When Ho2Ge2O7 [P41212] is calculated with r2SCAN shifted to the HSE06 gap (remark: 4f levels left out), the photon energy hν at the 1 per micron onset of direct absorption is 5.80 eV, the calculated absorption onset relative to the band gap is 0.03 eV, the photon energy hν at the 10 per micron onset of direct absorption is 6.68 eV, the optical absorption coefficient for vertical transitions at a wavelength of 589 nm is 0.00 per μm and the η<sub>max</sub> of an ideal 0.5 μm thick solar cell (direct transitions only) is 0.0 %.

When ordered RbI<sub>0.5</sub>Br<sub>0.25</sub>Cl<sub>0.25</sub> [P2/m] is calculated with r2SCAN shifted to the HSE06 gap+SOC, the photon energy hν at the 1 per micron onset of direct absorption is 4.73 eV, the calculated absorption onset relative to the band gap is 0.17 eV, the photon energy hν at the 10 per micron onset of direct absorption is 5.86 eV, the optical absorption coefficient for vertical transitions at a wavelength of 589 nm is 0.00 per μm and the η<sub>max</sub> of an ideal 0.5 μm thick solar cell (direct transitions only) is 0.0 %.

We ran r2SCAN+rVV10 shifted to the HSE06 gap on C<sub>10</sub>H<sub>13</sub>NO<sub>5</sub>Rh [P-1] and found that its photon energy hν at the 1 per micron onset of direct absorption is 3.77 eV, its calculated absorption onset relative to the band gap is 0.02 eV, its photon energy hν at the 10 per micron onset of direct absorption is 3.80 eV, its optical absorption coefficient for vertical transitions at a wavelength of 589 nm is 0.00 per μm and its η<sub>max</sub> of an ideal 0.5 μm thick solar cell (direct transitions only) is 0.3 %.

When ReCs<sub>2</sub>F<sub>7</sub> [C2/c] is calculated with r2SCAN shifted to the HSE06 gap, the photon energy hν at the 1 per micron onset of direct absorption is 6.98 eV, the calculated absorption onset relative to the band gap is 3.37 eV, the photon energy hν at the 10 per micron onset of direct absorption is 7.32 eV, the optical absorption coefficient for vertical transitions at a wavelength of 589 nm is 0.00 per μm and the η<sub>max</sub> of an ideal 0.5 μm thick solar cell (direct transitions only) is 0.0 %.

When γ-TeO<sub>2</sub> is calculated with r2SCAN shifted to the HSE06 gap, the photon energy hν at the 1 per micron onset of direct absorption is 4.47 eV, the calculated absorption onset relative to the band gap is 0.22 eV, the photon energy hν at the 10 per micron onset of direct absorption is 4.72 eV, the optical absorption coefficient for vertical transitions at a wavelength of 589 nm is 0.00 per μm and the η<sub>max</sub> of an ideal 0.5 μm thick solar cell (direct transitions only) is 0.0 %.

We ran r2SCAN+rVV10 shifted to the HSE06 gap on PtP<sub>2</sub>O<sub>6</sub>F<sub>2</sub> [P-3] and found that its photon energy hν at the 1 per micron onset of direct absorption is 4.47 eV, its calculated absorption onset relative to the band gap is 0.05 eV, its photon energy hν at the 10 per micron onset of direct absorption is 4.60 eV, its optical absorption coefficient for vertical transitions at a wavelength of 589 nm is 0.00 per μm and its η<sub>max</sub> of an ideal 0.5 μm thick solar cell (direct transitions only) is 0.0 %.

When Na2LiBe2F7 [P-421m] is calculated with r2SCAN shifted to the HSE06 gap, the photon energy hν at the 1 per micron onset of direct absorption is 9.77 eV, the calculated absorption onset relative to the band gap is 0.32 eV, the photon energy hν at the 10 per micron onset of direct absorption is 10.22 eV, the optical absorption coefficient for vertical transitions at a wavelength of 589 nm is 0.00 per μm and the η<sub>max</sub> of an ideal 0.5 μm thick solar cell (direct transitions only) is 0.0 %.

We ran r2SCAN shifted to the HSE06 gap on Y<sub>3</sub>Si<sub>3</sub>O<sub>10</sub>F [P2<sub>1</sub>/c] and found that its photon energy hν at the 1 per micron onset of direct absorption is 7.41 eV, its calculated absorption onset relative to the band gap is 0.36 eV, its photon energy hν at the 10 per micron onset of direct absorption is 7.90 eV, its optical absorption coefficient for vertical transitions at a wavelength of 589 nm is 0.00 per μm and its η<sub>max</sub> of an ideal 0.5 μm thick solar cell (direct transitions only) is 0.0 %.

We ran r2SCAN+rVV10 shifted to the HSE06 gap on PbCdCl4 [C2/m] and found that its photon energy hν at the 1 per micron onset of direct absorption is 4.82 eV, its calculated absorption onset relative to the band gap is 0.35 eV, its photon energy hν at the 10 per micron onset of direct absorption is 5.10 eV, its optical absorption coefficient for vertical transitions at a wavelength of 589 nm is 0.00 per μm and its η<sub>max</sub> of an ideal 0.5 μm thick solar cell (direct transitions only) is 0.0 %.

When RbCaCO<sub>3</sub>F [P-62m] is calculated with r2SCAN shifted to the HSE06 gap, the photon energy hν at the 1 per micron onset of direct absorption is 7.92 eV, the calculated absorption onset relative to the band gap is 1.72 eV, the photon energy hν at the 10 per micron onset of direct absorption is 8.54 eV, the optical absorption coefficient for vertical transitions at a wavelength of 589 nm is 0.00 per μm and the η<sub>max</sub> of an ideal 0.5 μm thick solar cell (direct transitions only) is 0.0 %.

We ran r2SCAN+rVV10 shifted to the HSE06 gap on C10H6Br4Cl2CoN2 [P-4b2] and found that its photon energy hν at the 1 per micron onset of direct absorption is 4.42 eV, its calculated absorption onset relative to the band gap is 0.39 eV, its photon energy hν at the 10 per micron onset of direct absorption is 6.04 eV, its optical absorption coefficient for vertical transitions at a wavelength of 589 nm is 0.00 per μm and its η<sub>max</sub> of an ideal 0.5 μm thick solar cell (direct transitions only) is 0.0 %.

When Nb<sub>4</sub>Y<sub>5</sub>La<sub>7</sub>O<sub>28</sub> [Pm] is calculated with r2SCAN shifted to the HSE06 gap, the photon energy hν at the 1 per micron onset of direct absorption is 4.84 eV, the calculated absorption onset relative to the band gap is 0.37 eV, the photon energy hν at the 10 per micron onset of direct absorption is 5.11 eV, the optical absorption coefficient for vertical transitions at a wavelength of 589 nm is 0.00 per μm and the η<sub>max</sub> of an ideal 0.5 μm thick solar cell (direct transitions only) is 0.0 %.